Simulation summary

1. In2Al3N3P2 in R3m, no. 160: SCAN density of states within about 0.2 eV of the Fermi energy 0.071 states/eV per atom